## reduced-density amorphous InGaZnO4 (ρ = 5.53 g cm⁻³), Ga atom (bonded to 4 O; 3.05 Å from the defect) at interstitial H (charge +1; as a hydroxyl; nearest metals In at 2.6 Å, In at 2.6 Å, Zn at 2.8 Å, Ga at 3.0 Å and Ga at 3.0 Å)
r2SCAN results
remark: such values missed their lab check; a learned potential made the glass
⁷¹Ga QCC (C_Q): -10.7 MHz
quadrupole asymmetry parameter η: 0.55